First-principles data

Sr9CaSi6 (No. 12); vdW-DF2; mean density of states in a window of roughly ±0.4 eV centred on EF 0.553 states/eV per atom
Cu2ZnSiSSe3 (No. 1), V_Se^× defect (site 1 of 2), calculated in a cell of 40 atoms; B3PW91; calculated occupied-unoccupied gap 1.435 eV
ZrBrCl (No. 11); r2SCAN+D3(BJ); volume per atom 23.9 Å³ per atom
Sc2Zr6SO (Fm-3m); WC (remark: doubtful: it includes the strain energy of another functional's geometry); E_f -0.94 eV/atom
EuH2 (Pnma), (001) surface, 6.9 Å film; HSE06; maximum local spin moment 6.713 Bohr magnetons
HgZn2Te3 (No. 44), (010)-oriented surface, film 19.7 angstroms in thickness; HSE06; mean nearest-neighbor separation 2.666 angstrom; distance between the top and bottom atomic planes of the slab 18.33 angstrom; closest atom–atom distance 2.598 angstrom
Ba2GaSi3 (No. 69), Ga_i^× defect, calculated in a cell of 24 atoms; OFR2; mean density of states in a window of roughly ±0.4 eV centred on EF 0.522 states/eV per atom
BaSr4Au2O8 (No. 139); PBEsol+D3(BJ); harmonic mean of the directional hole effective masses 1.500 mₑ